DFT results

crystal  system  theory  remark  result
bare W(110) slab  one impact of a neutral 25 eV Ar atom, incident along the normal, aimed at a point 0.1 Å from the highest W atom, on a line that passes 0.10 Å from W at the top and 1.48 Å from W 2.1 Å below the top, slab at 0 K, at the moment of the greatest force on the projectile  r2SCAN molecular dynamics  one trajectory, not a mean  force acting on the projectile 79.4 eV/Å; r_NN(projectile–W) 1.51 Å; depth z of the projectile (z = 0 at the topmost host atom, z > 0 below) -1.45 Å; kinetic energy (KE) of the impinging particle 0.56 eV
bare Si(100), with buckled dimers (p(2×2))  one impact of a neutral 35 eV Ar atom, incident along the normal, aimed at a point 0.1 Å from the highest Si atom, on a line that passes 0.10 Å from Si at the top and 1.82 Å from Si 1.4 Å below the top, slab at 0 K, at the moment of the greatest force on the projectile  r2SCAN molecular dynamics  one trajectory, not a mean  force acting on the projectile 52.9 eV/Å; r_NN(projectile–Si) 1.44 Å; depth z of the projectile (z = 0 at the topmost host atom, z > 0 below) -1.19 Å; kinetic energy (KE) of the impinging particle 13.99 eV
a-SiO₂ surface at a free OH coverage of 1.4 per nm²  one impact of a neutral 15 eV Ar atom, incident along the normal, aimed at a point 0.1 Å from the highest Si atom, on a line that passes 1.28 Å from O at the top and 1.96 Å from H 0.1 Å above the top, slab at 0 K, at the moment of the greatest force on the projectile  r2SCAN molecular dynamics  one trajectory, not a mean; a learned potential made the glass  force acting on the projectile 18.5 eV/Å; r_NN(projectile–Si) 1.76 Å; depth z of the projectile (z = 0 at the topmost host atom, z > 0 below) -0.65 Å; kinetic energy (KE) of the impinging particle 2.36 eV
bare Pt(111) slab  one impact of a neutral 14.3 eV Xe atom, incident at 45° from the normal, on a line that passes 0.44 Å from Pt at the top and 1.89 Å from Pt at the top, slab at 0 K, at the moment of the greatest force on the projectile  r2SCAN molecular dynamics  one trajectory, not a mean  force acting on the projectile 26.2 eV/Å; r_NN(projectile–Pt) 1.96 Å; depth z of the projectile (z = 0 at the topmost host atom, z > 0 below) -1.58 Å; kinetic energy (KE) of the impinging particle 4.51 eV